CrLiS4Sn (space group Imma) by DFT (r2SCAN) -> electron mass (along c) 0.41 m_e, electron mass (along a) 0.50 m_e, electron mass (along b) 0.62 m_e
Ga8InZn6 (space group R-3) by DFT (r2SCAN) -> density 6.68 g/cm³